Simulation summary

(101) AsCeRh surface (Pnma, no. 62) by r2SCAN+rVV10 => surface energy 1.3 J m-2
(201) BiRhS surface (P213, no. 198) by r2SCAN+rVV10 => surface energy 1.4 J m-2
LaRh3B (Pm-3m), (111) surface by r2SCAN+rVV10 => surface energy 2.1 J m-2
(311) OTh surface (Fm-3m, no. 225) by r2SCAN+rVV10 => surface energy 1.6 J m-2
(111) AcB2Ru2 surface (Fddd, no. 70) by r²SCAN => surface energy 1.4 J m-2
(100) AlO4Sb surface (I41md, no. 109) by r2SCAN+rVV10 => surface energy 1.6 J m-2
(0001) Hf2NSb2 surface (P-3m1, no. 164) by r²SCAN => surface energy 0.1 J m-2
(10-2) Cs3Cu4Se4 surface (P2/m, no. 10) by GGA-PBE => surface energy 0.2 J m-2
(0001) Te2TlZr surface (P3m1, no. 156) by r2SCAN+rVV10 => surface energy 0.2 J m-2
TbBe2Si2 (I4/mmm), (112) surface by r²SCAN => surface energy 0.8 J m-2
(103) BePt2 surface (I4/mmm, no. 139) by GGA-PBE => surface energy 1.7 J m-2
(0001) CuFMoSe2 surface (P-6m2, no. 187) by r²SCAN => surface energy 0.0 J m-2
(001) N3Te2Th3 surface (I4/mmm, no. 139) by r2SCAN+rVV10 => surface energy 0.8 J m-2
(105) BiN2Th2 surface (I4/mmm, no. 139) by r2SCAN+rVV10 => surface energy 1.2 J m-2
(010) BaPbRh surface (Pnma, no. 62) by GGA-PBE => surface energy 0.6 J m-2
(10-12) BaLiN surface (P63/mmc, no. 194) by GGA-PBE (remark: perhaps lowered by a distortion) => surface energy 0.1 J m-2